According to DFT-HSE06, trigonal ordered In0.5Al0.5P0.5As0.5 in #156 (remark: doubtful: it includes the strain energy of another functional's geometry) has a formation energy per atom of -0.46 eV atom⁻¹.